Computed values

r²SCAN run on La3PtZn3 [Imm2] finished: electronic density of states N(E_F) with SO coupling = 0.86 per eV per atom, cohesive energy including spin-orbit coupling = 3.60 eV per atom
r²SCAN run on monoclinic YPt8P2 [No. 12] finished: abs. cross section per particle volume (small sphere in water, 400–700 nm) = 16 μm²/μm³, abs. cross section per particle volume (small sphere in water, 700–1350 nm) = 4.6 μm²/μm³
r²SCAN+U+rVV10 run on monoclinic NaMnI3 [No. 11] finished: conduction-band effective mass = 1.60 m_e
r²SCAN run on orthorhombic HfFeCo [No. 74] finished: imaginary part of the interband dielectric function at 0.5 eV = 49, imaginary part of the interband dielectric function at 0.75 eV = 43, imaginary part of the interband dielectric function at 1 eV = 33, imaginary part of the interband dielectric function at 1.25 eV = 33, imaginary part of the interband dielectric function at 1.5 eV = 37, imaginary part of the interband dielectric function at 2 eV = 29